rhombohedral Au$_{2}$AgZn$_{4}$(10-11) [R-3m, no. 166], 11.1 Å film by HSEsol => density of states within about 0.2 eV of the Fermi level 0.253 states/eV per atom
monoclinic BiSbSeTe$_{2}$ [P2/m, no. 10] by r2SCAN0 (remark: doubtful: it includes the strain energy of another functional's geometry) => energy of mixing from Sb2SeTe2 and Bi2SeTe2 in the R-3m structure 1.687 meV/atom